amorphous InGaZnO4, Ga atom (bonded to 4 O at 1.84 to 1.90 Å) (the lower in coupling of 2 such), defect-free, quenched sample 3 | HSE06 on r²SCAN geometries (remark: such values missed their lab check; a learned potential made the glass; the sign means little, as η is near 1) | ⁷¹Ga quadrupole coupling constant (C_Q) 6.7 MHz